Calculations on the exit-channel complex of the gas-phase InCl3 + Al(CH3)3 → In(CH3)Cl2 + Al(CH3)2Cl ligand exchange (singlet spin state) with ωB97X-D3(BJ) yield a r(Al–Cl) for the bond made in the reaction of 2.30 Å and a bond order (Mayer) of the Al–Cl bond formed on going from reactants to products of 0.66.
Calculations on an intermediate of the gas-phase ligand exchange CoCl2 + AlH3 → CoHCl + AlH2Cl (quartet, with both the old and the new bonds) with ωB97X-D3(BJ) yield a r(Al–Cl) for the bond made in the reaction of 2.29 Å and a bond order (Mayer) of the Al–Cl bond formed on going from reactants to products of 0.61.